Calculated properties

selenium diffusing through bulk rhodium by DFT-PBEsol (remark: the same calculation in r2SCAN missed its lab check) → migration energy of the Se–vacancy pair on Rh sites 1.56 eV